Calculated properties

With HSE06 on r2SCAN geometries, we obtain for an O atom (bonded to 1 In, 2 Ga and 1 Zn; 3.41 Å from the defect) at an O vacancy (charge +2; the missing O was bonded to 3 In and 1 Zn; nearest metals In at 2.2 Å, In at 2.3 Å, In at 2.6 Å, Zn at 2.7 Å and Ga at 3.1 Å) in amorphous InGaZnO4 (cooled at 3 K/ps) (remark: such values missed their lab check; a learned potential made the glass; the sign means little, as η is near 1) a ¹⁷O QCC (C_Q) of 2.24 MHz. Calculations on a surface C atom (bonded to 3 H, and to F of the adsorbate; 2.0 Å below the adsorbate-free surface's top heavy atom) beside reacted ClF3 (split into ClF (with no bond to the surface), CH3F (with CH3 from the slab, with no bond to the surface) and F (on Si)) on amorphous SiO₂ with 4.1 Si-CH₃ groups/nm² (coverage 0.69 per nm²) with HSE06 ΔSCF on r2SCAN+rVV10 geometries (remark: its lab check passed, but had no case like this; one small patch, and a learned potential made the glass; other products may be lower) yield a C 1s core-level binding energy (CLBE, from the surface's pre-adsorption vacuum level, aligned to one measured peak) of 291.77 eV.